DFT results

compound; symmetry; functional; average electron effective mass [m₀]
monoclinic Al₂AsSb; Cm; PBE; 0.32